First-principles data

With HSE06, we obtain for Cl on O's site in cubic Y2O3 (Ia-3) (charge -1, spin 1, about C1 symmetry, nucleus: Y with 6 O at 2.23 to 2.37 Å, 3.53 Å from the atom with the most spin, mean of 2 alike) (remark: hardly checked against measurements for such a metal; the orbital term is left out, and may be large; the isotropic part lacks core polarization) a smallest-magnitude principal component of A(⁸⁹Y) of -10.6 MHz, a ⁸⁹Y principal hyperfine coupling constant (intermediate in magnitude) of -11.2 MHz and a ⁸⁹Y HFC principal value (largest in magnitude) of -15.8 MHz.